According to RPBE on rescaled r2SCAN geometries, B trapped at a vacancy of V in V2AlC (space group P63/mmc) (B next to 3 C) (remark: not checked against measurements) has a binding energy of interstitial B to the vacancy (positive if they attract, without zero-point energy) of 1.87 eV and a binding energy of interstitial B to the vacancy (positive if they attract, with zero-point energy from r2SCAN) of 1.84 eV. According to DD-r2SCAN, the Ca_Hf-F_O associate in m-hafnia (ground-state structure at each charge state q) (remark: not checked against measurements) has a relaxation volume (charge -1, Fermi level at the valence band top) of 8.5 Å³, a relaxation volume (charge -1, Fermi level at the conduction band bottom) of 7.2 Å³, a slope of the formation energy with tensile biaxial strain in the (001) plane (charge -1, Fermi level at the valence band top) of -146 meV/% and a slope of the formation energy with tensile strain under uniaxial stress along [100] (charge -1, Fermi level at the valence band top) of -99 meV/%. At the DFT (r2SCAN) level, an isolated Ni atom dissolved interstitially in an amorphous Si-rich SiN:H dielectric (H atomic fraction 13%) (energetically preferred site of each cell, arithmetic mean over cells) (remark: not checked against measurements; the glass is a bond-switching model; charge or spin leaves the guest in some cells) shows a transition level above valence band (0/-1) of 1.89 eV. According to r2SCAN with HSE06 band edges + a polaron self-interaction correction, a Sc_Zn center in sphalerite (zinc sulphide) (remark: such peaks were too low in GaN; this method missed its lab check on levels) has an emission peak if radiative (hole capture at charge 0) of 2.31 eV. At the r2SCAN on r2SCAN+rVV10 geometries level, the reaction Si-O + HBr → Si-Br + H-O of one molecule with one Si-O bond in fluorosilicate glass (SiOF) with 7% F (modelled as Si36F8O68) (at the bond with the lowest transition state found) (remark: barely checked against measurements; the glass is a bond-switching model; probably about 0.2 eV too low, to judge by coupled cluster on molecules) shows an activation barrier (from the molecule's lowest state beside the bond) of 1.34 eV. According to r2SCAN+rVV10, the reaction CH3* + H* → CH4(g) (recombinative desorption) at two top atoms that face each other across a trough (In-CH3 and P-H) on otherwise clean InP(110) (1.47 nm² cell) has a C-H distance at the transition state (a bond that the reaction forms) of 1.56 Å, a In-C distance at the transition state (a bond that the reaction breaks) of 2.41 Å, a P-H distance at the transition state (a bond that the reaction breaks) of 1.66 Å and a lower bound on the transition state's imaginary frequency of 1202 cm-1. At the PBEsol (partly with r2SCAN force constants) + T-matrix and Boltzmann transport level, a vacant O lattice site in monoclinic zirconium dioxide (O site with CN = 4, charge q = 0, n_def = 1×10²⁰ cm⁻³, directional average) (remark: the same calculation in r2SCAN missed its lab check; the host's anharmonic force constants fit less well than usual; a lower structure may have been missed; this charge state may not be the stable one) shows a reduction of the lattice thermal conductivity at 300 K of 4.3 % and an added thermal resistivity at 300 K of 4.2 m K/kW. At the RPBE level, Mo occupying Ru sites at the coincidence-lattice interface of RuAl(110) against Ta-terminated TaN(0001) (WC structure) (1 solute per 1.51 nm², 6:10 surface unit cell match, twist angle 24.7°, TaN strain 1.6% and -0.5%) (remark: not checked against measurements; an idealized interface, with no sites tried inside the TaN) shows a segregation energy from a substitutional site in bulk RuAl (negative if bound) (most stable site) of -0.12 eV. At the r2SCAN + one-dimensional multiphonon theory with HSE06 coupling level, Sc on Si's site next to interstitial H in 4H-SiC (space group P63mc) (on the quasi-cubic site of Si, net spin 1 μB at charge -1 and 0 μB at charge -2, in a metastable form at charge -1) (remark: one charge is never the lowest (negative U); such values missed their lab check badly, and real capture can be far faster) shows a direct multiphonon capture cross-section at 300 K (electron capture at charge -1) of 3.9e-21 cm². According to DFT (r2SCAN), an In atom (bonded to 6 O; 3.15 Å from the defect) at interstitial H (charge +1; as a hydroxyl; nearest metals Ga at 2.6 Å, In at 2.7 Å, In at 2.8 Å, In at 2.8 Å and Ga at 3.1 Å) in amorphous In-Ga oxide (In:Ga = 2:1) (remark: such values missed their lab check, which had only other elements; a learned potential made the glass) has a quadrupole coupling C_Q of ¹¹⁵In of 216 MHz and a field-gradient asymmetry η of 0.76. At the r2SCAN + T-matrix and Boltzmann transport level, a Cr_Ge center in zinc-blende GeSi (ordered configuration, -1 charge state, 3 unpaired spins, carrier scattering excluded, defect density 1e20 cm⁻³) (remark: this method missed its lab check on dopants that give free carriers; leaves out scattering by the defect's spin or reorientation; rough, as its electronic state depends on the k-points; the real, disordered material conducts heat much less well) shows a lattice thermal conductivity at 200 K of 30.0 W/(m K), a lattice thermal conductivity at 400 K of 22.6 W/(m K) and a lattice thermal conductivity at 600 K of 18.6 W/(m K). At the hybrid DFT (HSE06) level, a Re_Zr center in Pb2ZrTiO6 (PZT 50/50) (space group #160) (remark: spin-orbit coupling matters here, and is left out; less sure for a partly filled d or f shell; a charge may not be stable; the host's gap is unsure) shows a transition level above valence band (+2/+1) of 2.18 eV, a transition level below conduction band (+2/+1) of 1.74 eV, a transition level above valence band (+1/0) of 2.18 eV, a transition level below conduction band (+1/0) of 1.74 eV, a transition level above valence band (0/-1) of 3.31 eV and a transition level below conduction band (0/-1) of 0.61 eV. According to DFT (r2SCAN), an In atom (with a share of the trapped electrons; neighbours O at 2.10, 2.17 and 2.24 Å; nearest metal In at 2.78 Å; 3.39 Å from the defect) at an O vacancy holding one H (charge -1; as H on metal; the missing O was bonded to 3 In; nearest metals In at 1.9 Å, In at 2.0 Å, In at 3.4 Å, In at 3.5 Å and Zn at 3.5 Å) in amorphous indium zinc oxide with an atomic In:Zn ratio of 5:1 (remark: not checked against measurements; a learned potential made the glass; it may ionize in a larger cell; metals trap two of the electrons, and in HSE06 such forms are almost never as stable as charge +1; without the cell's charged background, about 0.2 eV higher per unit of positive charge; with the core hole its sign may differ) has an initial-state In 1s binding-energy shift (relative to its element's mean in the defect-free film) of 0.38 eV and an initial-state In 1s binding-energy shift (relative to the same atom without the defect) of 0.16 eV. According to PBEsol on HSE06 geometries, the N_O-W_Hf associate in HfZrO4 (HZO) (space group #7) (polar orthorhombic phase, Hf and Zr in alternate (001) planes, charge 0, spin 1/2, on the O site with 2 Hf and 1 Zr at a mean 2.11 Å, about C1 symmetry, nucleus: O with 1 W at 2.09 Å, 2 Zr at 2.14 to 2.28 Å and 1 Hf at 2.38 Å, 2.09 Å from the atom with the most spin) has an isotropic ¹⁷O hyperfine coupling a of -0.62 MHz, an axial ¹⁷O hyperfine coupling b (A∥ = a + 2b) of -3.95 MHz, a quadrupole coupling eQVzz/h of ¹⁷O of -2.09 MHz and a net spin on the atom (in its Voronoi cell) of 0.033 electrons. According to DFT (r2SCAN), Mn diffusion along the Σ19 (331)[1-10] symmetric tilt grain boundary in fcc Cu (remark: this method missed its lab check) has an activation energy including any defect formation (along [1-10]) of 1.23 eV, an activation energy including any defect formation (along [11-6]) of 1.45 eV, an activation energy in the easiest direction minus the bulk's of -0.66 eV and an activation energy in the easiest direction minus the bulk's, plus the segregation energy of -0.88 eV. According to RPBE//rev-vdW-DF2, the reaction Ru(acac)2(CO)2* → Ru(acac)2(CO)* + CO* on Ru(0001) precovered with 5.0 CH3 per nm² (1.59 nm² cell, acac: acetylacetonate) has an energy of the transition state less that on the clean surface, both relative to the gas of 2.00 eV.